{"compound": "Ge on Ga's site with added H near the interface of Si3N4 on the polar faces of GaN", "system": "3.2 Å deep in GaN, interface 1, Ga-face (0001) GaN/Si3N4", "method": "HSE", "remark": "one site in one model; the passivant doesn't stay bonded at the defect; this method missed its lab check", "Fermi level position above the GaN VBM where the stable charge state changes between +2 and 0 [eV]": 2.54}
{"compound": "V_Ga + 2 H near the Al2O3/GaN(0001) interface", "system": "0.8 Å deep in GaN, interface 1, Ga-face (0001) GaN/Al2O3", "method": "TASK", "remark": "one site in one model; a metastable level in HSE06; includes a wider rearrangement of the stack; a broken-symmetry spin state; the same calculation in HSE06 missed its lab check", "Fermi level position above the GaN VBM where the stable charge state changes between +2 and +1 [eV]": 0.64}